Simulation summary

EtOH adsorbed on Si(100)-(2×1), with one H on each dimer atom, coverage 0.85 × 10¹⁴ cm⁻², molecular state / RPBE-D3//r²SCAN+rVV10 (remark: not checked against measurements) / binding energy to the surface (negative if bound) -0.26 eV